At the PBEsol+DMFT level, Pb$_4$TiZr$_4$Sc (space group P4/m) shows a largest lasting magnetic moment of any d shell in the paramagnetic regime of 0.544 μB, an instantaneous d-shell moment (maximum over sites) of 1.740 μB and a quasiparticle mass enhancement factor m*/m$_b$ of 1.115.
According to PBEsol+DMFT, Ni$_4$PtCo$_2$ (space group Imm2) has a largest lasting magnetic moment of any d shell in the paramagnetic regime of 1.277 μB, an instantaneous d-shell moment (maximum over sites) of 1.762 μB and a quasiparticle mass enhancement factor m*/m$_b$ of 2.613.
At the PBEsol+DMFT level, Rh (biaxially strained by -2% in the (110) plane) shows a largest lasting magnetic moment of any d shell in the paramagnetic regime of 0.114 μB, an instantaneous d-shell moment (maximum over sites) of 1.320 μB and a quasiparticle mass enhancement factor m*/m$_b$ of 1.220.
At the PBEsol+DMFT level, FeNi9Zn2 (space group P4/mmm) (at 7.5 GPa) shows a largest lasting magnetic moment of any d shell in the paramagnetic regime of 2.285 μB and an instantaneous d-shell moment (maximum over sites) of 2.595 μB.
At the PBEsol+DMFT level, SnAuCo$_2$ (space group P4/mmm) (biaxially strained by +2% in the (100) plane, cell otherwise fixed) shows a largest lasting magnetic moment of any d shell in the paramagnetic regime of 0.724 μB, an instantaneous d-shell moment (maximum over sites) of 1.533 μB and a quasiparticle mass enhancement factor m*/m$_b$ of 2.266.
According to PBEsol+DMFT, ZrRuSi (space group P-62m) (+1.5% uniaxial strain along [11-20]) has a largest lasting magnetic moment of any d shell in the paramagnetic regime of 0.117 μB, an instantaneous d-shell moment (maximum over sites) of 1.487 μB and a quasiparticle mass enhancement factor m*/m$_b$ of 1.087.
According to PBEsol+DMFT, GaCo$_2$Ge (space group Fm$\bar{3}$m) (using the Co$_2$AlGe cell parameters) has a largest lasting magnetic moment of any d shell in the paramagnetic regime of 0.333 μB, an instantaneous d-shell moment (maximum over sites) of 1.363 μB and a quasiparticle mass enhancement factor m*/m$_b$ of 1.629.
At the PBEsol+DMFT level, Pd$_3$NiZr$_4$Sb$_4$ (space group Fmm2) shows a largest lasting magnetic moment of any d shell in the paramagnetic regime of 0.097 μB, an instantaneous d-shell moment (maximum over sites) of 1.025 μB and a quasiparticle mass enhancement factor m*/m$_b$ of 1.046.
According to PBEsol+DMFT, VInCaF$_6$ (space group P312) (uniaxial [0001] strain of +2%) has a largest lasting magnetic moment of any d shell in the paramagnetic regime of 1.966 μB and an instantaneous d-shell moment (maximum over sites) of 2.082 μB.
According to PBEsol+DMFT, Zn$_2$CoIr (space group P4/mmm) has a largest lasting magnetic moment of any d shell in the paramagnetic regime of 0.837 μB, an instantaneous d-shell moment (maximum over sites) of 1.510 μB and a quasiparticle mass enhancement factor m*/m$_b$ of 2.397.
At the PBEsol+DMFT level, NiSi (space group Pmmn) (shear strain of +1.12% between the [001] and [010] directions) shows a largest lasting magnetic moment of any d shell in the paramagnetic regime of 0.025 μB, an instantaneous d-shell moment (maximum over sites) of 0.968 μB and a quasiparticle mass enhancement factor m*/m$_b$ of 1.112.
According to PBEsol+DMFT, RuTa (space group Cmcm) has a largest lasting magnetic moment of any d shell in the paramagnetic regime of 0.000 μB, an instantaneous d-shell moment (maximum over sites) of 1.488 μB and a quasiparticle mass enhancement factor m*/m$_b$ of 1.055.